First-principles data

| crystal | case | method | remark | result |
|---|---|---|---|---|
| La+P co-substituted HfO₂ with the tetragonal P42/nmc structure (cation-site fractions: 9.38% La, 9.38% P) | fully relaxed, single Hf₂₆La₃P₃O₆₄ SQS | r2SCAN+rVV10 | not checked against measurements; the tetragonal cell is distorted, and is tetragonal only on average | shortest edge of the pseudocubic cell 5.125 Å; middle edge of the pseudocubic cell 5.132 Å; longest edge of the pseudocubic cell 5.204 Å |
| clean Cu(111) vs. amorphous SiO₂ with 4.1 OH/nm² | initial uptake of MoCl5 after the inhibitor acetylacetone (enol) (100 Pa; a full layer wherever it stays), 10 Pa precursor partial pressure | transition-state theory on optB88-vdW//r2SCAN+rVV10 (no better than guessing on published processes) | r2SCAN+rVV10 missed its lab check on sticking probabilities; first steps on ideal surfaces, not a film's selectivity; one patch of a glass that a learned potential made; the slab has a lower form; this approach missed its lab check on selectivity; uptake on Cu(111) may be too high; uptake on SiO2 may be too low | log10 of the uptake rate on Cu(111) over that on SiO2 (250 °C) 0.0; log10 of the uptake rate on Cu(111) over that on SiO2 (400 °C) 0.4; log10 of the uptake rate on Cu(111) over that on SiO2 (550 °C) 0.3 |